glassy InGaZnO4, H atom (neighbours In at 1.82 Å (which has 5 O), In at 2.16 Å (4 O); nearest O at 2.61 and 2.81 Å) at an O vacancy holding one H (charge -1; as H on metal; the missing O was bonded to 2 In and 1 Ga; nearest metals In at 1.9 Å, In at 2.5 Å, Ga at 3.1 Å, Ga at 3.7 Å and Ga at 3.8 Å) | HSE06 on r²SCAN geometries (remark: such values missed their lab check, which had only other elements; a learned potential made the glass; it may ionize in a larger cell; metals trap two of the electrons, and in HSE06 such forms are almost never as stable as charge +1) | ²H quadrupole coupling C_Q (eQV_zz/h) 0.061 MHz | EFG asymmetry parameter η 0.13